DFT results

fluorinated rutile SnO₂(110) slab with 9.3 surface F per nm², top Sn atom (originally bonded to 5 O and 1 F) carrying 1 HCOO (the surface has 1 F fewer), surface unit cell of 1.29 nm² by r2SCAN+rVV10 (remark: a state may be metastable; sensitive to the slab's thickness) => Bader charge q of the tin atom 2.58 e, total ligand charge from Bader analysis -0.59 e, Sn atom outward displacement 0.16 Å, d_min(Sn–surface) 2.11 Å, residual coordination number of the Sn atom to the surface 5